Simulation summary

## DyNi2Ge2 (I4/mmm, #139)
r²SCAN results
hyperbolic bandwidth: 0.00 eV
mean imaginary part of the interband dielectric function from 800 to 2500 nm: 23

## ordered ScIn1.5Al0.5 (Cmmm, #65)
r²SCAN results
hyperbolic bandwidth: 0.00 eV
mean imaginary part of the interband dielectric function from 800 to 2500 nm: 39

## Mg5InAl2 (I4/mcm)
r²SCAN results
hyperbolic bandwidth: 0.00 eV
mean imaginary part of the interband dielectric function from 800 to 2500 nm: 78

## V2MoCo (P4/mmm, #123)
r²SCAN results
hyperbolic bandwidth: 0.00 eV
mean imaginary part of the interband dielectric function from 800 to 2500 nm: 53

## CaCu12 (I4/mmm)
r²SCAN results
hyperbolic bandwidth: 0.00 eV
mean imaginary part of the interband dielectric function from 800 to 2500 nm: 42

## Y6Pt2Sn (Immm, #71)
r²SCAN results
hyperbolic bandwidth: 0.00 eV
mean imaginary part of the interband dielectric function from 800 to 2500 nm: 38

## Hg2Tl6Sb (P-62m, #189)
r²SCAN results
hyperbolic bandwidth: 0.00 eV
mean imaginary part of the interband dielectric function from 800 to 2500 nm: 45

## Sr2PdPt3Si4 (P-4m2, #115)
r²SCAN results
hyperbolic bandwidth: 0.00 eV
mean imaginary part of the interband dielectric function from 800 to 2500 nm: 40

## BaSbAs (Amm2)
r2SCAN+rVV10 results
hyperbolic bandwidth: 0.12 eV
mean imaginary part of the interband dielectric function from 800 to 2500 nm: 26

## Y3Ag2Au (P-3m1, #164)
r²SCAN results
hyperbolic bandwidth: 0.00 eV
mean imaginary part of the interband dielectric function from 800 to 2500 nm: 31

## Ca2Ni3AuGe4 (P-4m2, #115)
r²SCAN results
hyperbolic bandwidth: 0.00 eV
mean imaginary part of the interband dielectric function from 800 to 2500 nm: 37

## ThCu2 (P6/mmm, #191)
r²SCAN results
hyperbolic bandwidth: 0.00 eV
mean imaginary part of the interband dielectric function from 800 to 2500 nm: 45

## Ca2MgAg4Al3 (P-4m2, #115)
r²SCAN results
hyperbolic bandwidth: 0.00 eV
mean imaginary part of the interband dielectric function from 800 to 2500 nm: 30

## LaYGe3 (Cmcm)
r²SCAN results
hyperbolic bandwidth: 0.00 eV
mean imaginary part of the interband dielectric function from 800 to 2500 nm: 37

## LaYCuZn (P4mm, #99)
r²SCAN results
hyperbolic bandwidth: 0.00 eV
mean imaginary part of the interband dielectric function from 800 to 2500 nm: 37

## La3YIn2 (Pmc21)
r²SCAN results
hyperbolic bandwidth: 0.00 eV
mean imaginary part of the interband dielectric function from 800 to 2500 nm: 41

## Nb2FeCo9 (P4/mmm, #123)
r²SCAN results
hyperbolic bandwidth: 0.00 eV
mean imaginary part of the interband dielectric function from 800 to 2500 nm: 51

## AgAlSbS4 (Imma)
r²SCAN results
hyperbolic bandwidth: 0.04 eV
mean imaginary part of the interband dielectric function from 800 to 2500 nm: 1.3

## AcAuZn (P63/mmc)
r²SCAN results
hyperbolic bandwidth: 0.00 eV
mean imaginary part of the interband dielectric function from 800 to 2500 nm: 42

## RuPd2Al3 (P4/mmm, #123)
r²SCAN results
hyperbolic bandwidth: 0.00 eV
mean imaginary part of the interband dielectric function from 800 to 2500 nm: 18

## La2Ga6Al (P-3m1, #164)
r²SCAN results
hyperbolic bandwidth: 0.00 eV
mean imaginary part of the interband dielectric function from 800 to 2500 nm: 50

## Sr2Rh3PdGa4 (P-4m2, #115)
r²SCAN results
hyperbolic bandwidth: 0.00 eV
mean imaginary part of the interband dielectric function from 800 to 2500 nm: 45

## Ho2RhIn8 (P4/mmm, #123)
r²SCAN results
hyperbolic bandwidth: 0.00 eV
mean imaginary part of the interband dielectric function from 800 to 2500 nm: 39

## Sc4Rh2PdZn (R-3m, #166)
r²SCAN results
hyperbolic bandwidth: 0.00 eV
mean imaginary part of the interband dielectric function from 800 to 2500 nm: 31

## LaMgAu4Sn2 (R-3m, #166)
r²SCAN results
hyperbolic bandwidth: 0.00 eV
mean imaginary part of the interband dielectric function from 800 to 2500 nm: 56

## AuSn4Se2S (P2/m, #10)
r2SCAN+rVV10 results
hyperbolic bandwidth: 0.00 eV
mean imaginary part of the interband dielectric function from 800 to 2500 nm: 37

## Sr2MgZn (P4/mmm)
r²SCAN results
hyperbolic bandwidth: 0.00 eV
mean imaginary part of the interband dielectric function from 800 to 2500 nm: 25

## MnAg2Zn4 (Cmmm)
r²SCAN results
hyperbolic bandwidth: 0.00 eV
mean imaginary part of the interband dielectric function from 800 to 2500 nm: 34

## Ni4SnAs3 (Imm2, #44)
r²SCAN results
hyperbolic bandwidth: 0.00 eV
mean imaginary part of the interband dielectric function from 800 to 2500 nm: 40

## Sr2RhAuAl4 (Amm2, #38)
r²SCAN results
hyperbolic bandwidth: 0.00 eV
mean imaginary part of the interband dielectric function from 800 to 2500 nm: 32

## Sc2HfAu3 (Cmmm, #65)
r²SCAN results
hyperbolic bandwidth: 0.00 eV
mean imaginary part of the interband dielectric function from 800 to 2500 nm: 23

## Mg2HfAl5 (I4/mmm)
r²SCAN results
hyperbolic bandwidth: 0.00 eV
mean imaginary part of the interband dielectric function from 800 to 2500 nm: 45